Simulation summary

amorphous hydrogenated silicon carbide (a-SiC:H) containing 42 at.% hydrogen (Si40C44H60 model), reaction Si-C + CH3OH → Si-OCH3 + H-C of one molecule with one Si-C bond, for a representative 1.86 Å bond between the Si under attack (bound to 1 H, 3 C) and the leaving-group C (bound to 4 Si, at 95°, 104° and 109° to the bond); PBE0-D3(BJ) on r²SCAN+rVV10 geometries (remark: the glass is a bond-switching model); theoretical gamma-point energy gap of the simulation cell before exposure to the molecule 4.47 eV; theoretical HOMO–LUMO gap of the reactant-complex cell at Γ 4.45 eV; theoretical E_LUMO − E_HOMO at Γ for the TS cell 4.43 eV; theoretical product-state energy gap of the cell at the Gamma point 4.46 eV
amorphous CaMgSi2O6, reaction Si-O + HF → Si-F + H-O of one molecule with one Si-O bond, at one 1.62 Å bond picked for a low transition state, with the attacked Si bonded to 4 O, and the leaving O to 1 Si and 2 Mg at angles of 110° and 120° to the bond; r²SCAN+rVV10 (remark: a learned potential made the glass; the attacked bond doesn't fully break); theoretical product-state energy gap of the cell at the Gamma point 4.58 eV
HfSiO4 in non-crystalline form, reaction Si-O + CH3OH → Si-OCH3 + H-O of one molecule with one Si-O bond, single typical site, bond length 1.66 Å, target Si coordination: 4 O, leaving O coordination: 1 Si and 2 Hf, angles to the bond at O: 100°, 101°; PBE0-D3(BJ) on r²SCAN+rVV10 geometries (remark: a learned potential made the glass; the highest of 2 saddles; a higher saddle may lie on the way); theoretical E_LUMO − E_HOMO at Γ for the TS cell 6.50 eV
amorphous GeS2, reaction Ge-S + NH3 → Ge-NH2 + H-S of one molecule with one Ge-S bond, at one 2.21 Å bond picked as typical, with the attacked Ge bonded to 4 S, and the leaving S to 2 Ge at an angle of 99° to the bond; r²SCAN+rVV10 (remark: a learned potential made the glass); theoretical gamma-point energy gap of the simulation cell before exposure to the molecule 1.96 eV; theoretical HOMO–LUMO gap of the reactant-complex cell at Γ 1.99 eV; theoretical E_LUMO − E_HOMO at Γ for the TS cell 1.95 eV; theoretical product-state energy gap of the cell at the Gamma point 2.00 eV
InGaZnO4 in non-crystalline form, reaction Zn-O + NH3 → Zn-NH2 + H-O of one molecule with one Zn-O bond, one typical scissile bond of 2.01 Å, first coordination shell of the attacked Zn: 4 O, of the leaving O: 2 Zn, 2 In at 107°, 118° and 127° from the bond; PBE0-D3(BJ) on r²SCAN+rVV10 geometries (remark: a learned potential made the glass); theoretical gamma-point energy gap of the simulation cell before exposure to the molecule 3.42 eV; theoretical HOMO–LUMO gap of the reactant-complex cell at Γ 3.31 eV
SnO2 in non-crystalline form, reaction Sn-O + HCl → Sn-Cl + H-O of one molecule with one Sn-O bond, one typical bond, r = 2.07 Å, θ(Sn–O–Sn) = 113°/128° to it, nearest neighbors of attacked Sn: 5 O, of leaving O: 3 Sn; PBE0-D3(BJ) on r²SCAN+rVV10 geometries (remark: a learned potential made the glass); theoretical gamma-point energy gap of the simulation cell before exposure to the molecule 2.87 eV
TeO2 in non-crystalline form, reaction Te-O + NH3 → Te-NH2 + H-O of one molecule with one Te-O bond, attack at the Te of one TeO4 unit, 2.12 Å bond picked for low final-state energy, leaving O shared by 2 Te with a bridging angle of 141°; PBE0-D3(BJ) on r²SCAN+rVV10 geometries (remark: a learned potential made the glass); theoretical gamma-point energy gap of the simulation cell before exposure to the molecule 4.68 eV; theoretical HOMO–LUMO gap of the reactant-complex cell at Γ 4.44 eV; theoretical product-state energy gap of the cell at the Gamma point 4.60 eV
GeSe2 in non-crystalline form, reaction Ge-Se + HCl → Ge-Cl + H-Se of one molecule with one Ge-Se bond, at a typical Ge–Se–Ge linkage of 107°, breaking bond 2.35 Å, target Ge bonded to 4 Se, leaving Se to 2 Ge; PBE0-D3(BJ) on r²SCAN+rVV10 geometries (remark: a learned potential made the glass; the highest of 2 saddles); theoretical E_LUMO − E_HOMO at Γ for the TS cell 2.20 eV
low-density a-SiO2, reaction Si-O + HCl → Si-Cl + H-O of one molecule with one Si-O bond, attack on the Si of an SiO4 unit at one 1.62 Å bond chosen for a low saddle point, leaving O shared by 2 Si with a bridging angle of 123°; PBE0-D3(BJ) on r²SCAN+rVV10 geometries (remark: the glass is a bond-switching model; the attacked bond doesn't fully break); theoretical E_LUMO − E_HOMO at Γ for the TS cell 7.24 eV; theoretical product-state energy gap of the cell at the Gamma point 7.28 eV
WO3 in non-crystalline form, reaction W-O + HF → W-F + H-O of one molecule with one W-O bond, at one 1.71 Å bond picked for a low transition state, with the attacked W bonded to 5 O, and the leaving O to 1 W; PBE0-D3(BJ) on r²SCAN+rVV10 geometries (remark: a learned potential made the glass; its cells are open ones, with large voids; the attacked bond doesn't fully break); theoretical product-state energy gap of the cell at the Gamma point 4.41 eV
amorphous SiBCN with 8 at.% H (Si28B24N54C8H10 model), reaction B-N + CH3OH → B-OCH3 + H-N of one molecule with one B-N bond, cleaving one typical 1.51 Å bond, attacked B center with 2 N and 1 C ligands, leaving N linked to 1 B and 2 Si, angles to the bond at the leaving atom 124° and 140°; PBE0-D3(BJ) on r²SCAN+rVV10 geometries (remark: the glass is a bond-switching model; this glass's gap and easiest reactions may be those of defects); theoretical gamma-point energy gap of the simulation cell before exposure to the molecule 3.82 eV; theoretical HOMO–LUMO gap of the reactant-complex cell at Γ 3.83 eV
phosphosilicate glass with one P to eight Si (modelled as Si32P4O74), reaction P-O + HBr → P-Br + H-O of one molecule with one P-O bond, at one 1.6 Å bond picked for a low transition state, with the attacked P bonded to 4 O, and the leaving O to 2 P at an angle of 133° to the bond; PBE0-D3(BJ) on r²SCAN+rVV10 geometries (remark: the glass is a bond-switching model; the highest of 2 saddles; a higher saddle may lie on the way); theoretical E_LUMO − E_HOMO at Γ for the TS cell 6.44 eV
Hf2Si2O5N2 in non-crystalline form, reaction Hf-N + H2 → Hf-H + H-N of one molecule with one Hf-N bond, one 2.05 Å Hf–N bond chosen for a low-energy product, attacked Hf bonded to 3 N + 3 O, leaving N bonded to 1 Si + 2 Hf, its other bonds at 116° and 130° to the reacting bond; PBE0-D3(BJ) on r²SCAN+rVV10 geometries (remark: a learned potential made the glass; the attacked bond doesn't fully break); theoretical E_LUMO − E_HOMO at Γ for the TS cell 4.94 eV; theoretical product-state energy gap of the cell at the Gamma point 4.97 eV
ZnSnO3 in non-crystalline form, reaction Zn-O + H2 → Zn-H + H-O of one molecule with one Zn-O bond, single representative site, r(Zn–O) = 1.99 Å, 4 O on the attacked Zn, 4 Zn on the leaving O, angles to the bond 90°/109°/113°; PBE0-D3(BJ) on r²SCAN+rVV10 geometries (remark: a learned potential made the glass; reducing the cations instead may be far more favourable); theoretical product-state energy gap of the cell at the Gamma point 3.09 eV
As2Se3 in non-crystalline form, reaction As-As + HF → As-F + H-As of one molecule with one As-As bond, one 2.46 Å bond taken as representative, with the attacked As bonded to 2 Se and 1 As and the leaving As bonded to 2 Se and 1 As at angles of 88° and 105° to the bond; PBE0-D3(BJ) on r²SCAN+rVV10 geometries (remark: a learned potential made the glass); theoretical gamma-point energy gap of the simulation cell before exposure to the molecule 2.53 eV; theoretical HOMO–LUMO gap of the reactant-complex cell at Γ 2.52 eV; theoretical product-state energy gap of the cell at the Gamma point 2.46 eV
Si44O66 model of amorphous SiOₓ with x = 1.5, reaction Si-O + HCl → Si-Cl + H-O of one molecule with one Si-O bond, for a single 1.66 Å bond selected for its low transition-state energy, attacked Si coordinated by 3 O and 1 Si, leaving O by 2 Si, Si–O–Si angle 121°; PBE0-D3(BJ) on r²SCAN+rVV10 geometries (remark: the glass is a bond-switching model; a higher saddle may lie on the way); theoretical E_LUMO − E_HOMO at Γ for the TS cell 4.50 eV
amorphous Sc2O3, reaction Sc-O + HF → Sc-F + H-O of one molecule with one Sc-O bond, at one 2.04 Å bond picked as typical, with the attacked Sc bonded to 5 O, and the leaving O to 4 Sc at angles of 88°, 89° and 134° to the bond; PBE0-D3(BJ) on r²SCAN+rVV10 geometries (remark: a learned potential made the glass; the molecule falls apart with no barrier; the attacked bond doesn't fully break); theoretical product-state energy gap of the cell at the Gamma point 6.26 eV
a-Si:H (10% H, H12Si108 cell), reaction Si-H + H2S → Si-SH + H2 of one molecule with one Si-H bond, single Si–H bond (1.5 Å) chosen for a low TS energy, attacked Si with 1 H and 3 Si neighbours, leaving H with 1 Si neighbours; PBE0-D3(BJ) on r²SCAN+rVV10 geometries (remark: a learned potential made the glass); theoretical gamma-point energy gap of the simulation cell before exposure to the molecule 2.23 eV; theoretical HOMO–LUMO gap of the reactant-complex cell at Γ 2.17 eV; theoretical product-state energy gap of the cell at the Gamma point 2.21 eV
In2O3 in non-crystalline form, reaction In-O + H2S → In-SH + H-O of one molecule with one In-O bond, attack on the In of an InO6 unit at one 2.12 Å bond chosen for a low saddle point, leaving O shared by 3 In at 93° and 102° to that bond; PBE0-D3(BJ) on r²SCAN+rVV10 geometries (remark: a learned potential made the glass); theoretical gamma-point energy gap of the simulation cell before exposure to the molecule 2.91 eV
Ga2O3 in non-crystalline form, reaction Ga-O + NH3 → Ga-NH2 + H-O of one molecule with one Ga-O bond, one typical bond, r = 1.88 Å, θ(Ga–O–Ga) = 123°/136° to it, nearest neighbors of attacked Ga: 4 O, of leaving O: 3 Ga; PBE0-D3(BJ) on r²SCAN+rVV10 geometries (remark: a learned potential made the glass; the attacked bond doesn't fully break); theoretical E_LUMO − E_HOMO at Γ for the TS cell 4.27 eV; theoretical product-state energy gap of the cell at the Gamma point 4.35 eV
Ta3N5 in non-crystalline form, reaction Ta-N + H2 → Ta-H + H-N of one molecule with one Ta-N bond, single representative site, r(Ta–N) = 2.01 Å, 6 N on the attacked Ta, 4 Ta on the leaving N, angles to the bond 87°/94°/152°; PBE0-D3(BJ) on r²SCAN+rVV10 geometries (remark: a learned potential made the glass); theoretical gamma-point energy gap of the simulation cell before exposure to the molecule 3.08 eV; theoretical HOMO–LUMO gap of the reactant-complex cell at Γ 3.07 eV
sp²-bonded amorphous BN, reaction B-N + HCl → B-Cl + H-N of one molecule with one B-N bond, attack on the B of an BN3 unit at one 1.44 Å bond chosen for a low saddle point, leaving N shared by 3 B at 106° and 112° to that bond; PBE0-D3(BJ) on r²SCAN+rVV10 geometries (remark: the glass is a bond-switching model); theoretical gamma-point energy gap of the simulation cell before exposure to the molecule 4.03 eV; theoretical HOMO–LUMO gap of the reactant-complex cell at Γ 4.02 eV; theoretical product-state energy gap of the cell at the Gamma point 4.03 eV
Na2Si2O5 in non-crystalline form, reaction Si-O + HF → Si-F + H-O of one molecule with one Si-O bond, at a typical Si–O–Si linkage of 128°, breaking bond 1.67 Å, target Si bonded to 4 O, leaving O to 2 Si; r²SCAN+rVV10 (remark: a learned potential made the glass); theoretical gamma-point energy gap of the simulation cell before exposure to the molecule 3.90 eV; theoretical HOMO–LUMO gap of the reactant-complex cell at Γ 4.06 eV; theoretical product-state energy gap of the cell at the Gamma point 4.00 eV
GeSe in non-crystalline form, reaction Ge-Ge + HCl → Ge-Cl + H-Ge of one molecule with one Ge-Ge bond, Ge–Ge bond of 2.59 Å selected to give a low product energy, with 2 Se and 1 Ge around the attacked Ge and 3 Se plus 1 Ge on the leaving Ge, at angles of 107°, 116° and 122° to the bond; PBE0-D3(BJ) on r²SCAN+rVV10 geometries (remark: a learned potential made the glass; the molecule splits at another bond first); theoretical product-state energy gap of the cell at the Gamma point 1.96 eV
amorphous La2O3, reaction La-O + H2 → La-H + H-O of one molecule with one La-O bond, at one 2.31 Å bond picked as typical, with the attacked La bonded to 5 O, and the leaving O to 4 La at angles of 98°, 103° and 124° to the bond; PBE0-D3(BJ) on r²SCAN+rVV10 geometries (remark: a learned potential made the glass); theoretical gamma-point energy gap of the simulation cell before exposure to the molecule 5.51 eV; theoretical HOMO–LUMO gap of the reactant-complex cell at Γ 5.63 eV
Nb2O5 in non-crystalline form, reaction Nb-O + HF → Nb-F + H-O of one molecule with one Nb-O bond, at a typical Nb–O–Nb linkage of 136°, breaking bond 1.83 Å, target Nb bonded to 5 O, leaving O to 2 Nb; PBE0-D3(BJ) on r²SCAN+rVV10 geometries (remark: a learned potential made the glass; the attacked bond doesn't fully break); theoretical product-state energy gap of the cell at the Gamma point 4.89 eV
Al3O3N in non-crystalline form, reaction Al-O + HCl → Al-Cl + H-O of one molecule with one Al-O bond, attack at the Al of one AlO4 unit, 1.7 Å bond picked for low final-state energy, leaving O shared by 2 Al with a bridging angle of 166°; PBE0-D3(BJ) on r²SCAN+rVV10 geometries (remark: a learned potential made the glass); theoretical gamma-point energy gap of the simulation cell before exposure to the molecule 5.47 eV
Zn2SiO4 in non-crystalline form, reaction Zn-O + HF → Zn-F + H-O of one molecule with one Zn-O bond, one site picked for a low TS, d(Zn–O) = 2.04 Å, CN(attacked Zn) = 5 O, CN(leaving O) = 1 Si + 2 Zn, angles to the bond at O = 104°, 125°; PBE0-D3(BJ) on r²SCAN+rVV10 geometries (remark: a learned potential made the glass); theoretical gamma-point energy gap of the simulation cell before exposure to the molecule 4.85 eV
Si4O5N2 in non-crystalline form, reaction Si-O + H2 → Si-H + H-O of one molecule with one Si-O bond, for one representative 1.65 Å Si–O bond, attacked Si coordinated by 2 O and 2 N, leaving O by 2 Si, Si–O–Si angle 139°; PBE0-D3(BJ) on r²SCAN+rVV10 geometries (remark: a learned potential made the glass); theoretical gamma-point energy gap of the simulation cell before exposure to the molecule 6.73 eV; theoretical HOMO–LUMO gap of the reactant-complex cell at Γ 6.79 eV; theoretical product-state energy gap of the cell at the Gamma point 6.58 eV